## MgAl2O4 spinel (Fd-3m), interstitial Si
HSE results
distance from the Si atom to its nearest neighbour, O (charge +2): 1.68 Å
distance from the Si atom to its nearest neighbour, O (charge 0): 1.66 Å
distance from the Si atom to its nearest neighbour, O (charge -1): 1.69 Å
distance from the Si atom to its nearest neighbour, O (charge -2): 1.75 Å